third transition state in the aqueous cleavage of the Ge-N bond of GeF3-NH2 (a cluster model of the oxidised surface of a nitride of Ge) by H2O2 (keeping its O-O bond), 3 further explicit waters, etchant at 1 mol/L, associative path; at this point: H transfer | ωB97M-V/SMD//B3LYP-D4 | Ge-N Wiberg bond order (bond to the leaving group): 0.73 | intrinsic atomic orbital charge on the central Ge: 1.84 e | intrinsic atomic orbital charge on the leaving N: -0.89 e